crystal	case	functional	activation barrier from the adsorbed reactant [eV]
reaction Ni(dmap)* → Ni(CH3N(CH2)CH2CH(CH3)O)* + H* on Ni(111)	dmap: 1-dimethylamino-2-propoxide	RPBE//rev-vdW-DF2	1.58